r2SCAN+rVV10 gives the reaction Si-O + H2 → Si-H + H-O of one molecule with one Si-O bond in porous carbon-doped oxide (SiCOH) with a methyl-to-silicon ratio of 2:3 (Si27C18O45H54 supercell) (before reaction, with the molecule sitting by one 1.63 Å bond taken as typical, where the attacked silicon bonds to 3 O and 1 C and the departing oxygen bridges 2 Si at 133°) (remark: the glass is a bond-switching model) a distance from the attacked Si to the leaving O of 1.63 Å, a distance from the attacked Si to the molecule's attacking H of 4.70 Å, a distance from the molecule's attacking H to the transferred H of 0.75 Å and a distance from the leaving O to the transferred H of 5.10 Å.